Simulation summary

We ran r2SCAN on Pr24Mg7In (space group No. 123) and found that its volume is 32.4 Å³ per atom.
When MgMnF6 (space group No. 148) is calculated with r2SCAN+U, at 300 K with vibrations, the volume at 300 K with vibrations by r2SCAN+U is 12.05 Å³ per atom.
We ran r2SCAN+rVV10 on NaCu2NbS4 (space group No. 40) and found that its net moment is 0.00 μB per atom.
We ran r2SCAN, averaged at 300 K, over all directions on Hg(SCN)2 (space group No. 12) and found that its mean hole mass is 1.44 mₑ.